{"formula": "LiAsF6", "sg": "R-3", "xc": "DFT (PBE)", "net magnetic moment μ [μB/atom]": 0.0}
{"formula": "Rb2Cu3O4", "sg": "R-3m", "xc": "r2SCAN+rVV10", "density [g/cm^3]": 4.84, "decomposition energy (negative if stable) [meV atom⁻¹]": 49, "E_coh [eV/atom]": 3.82}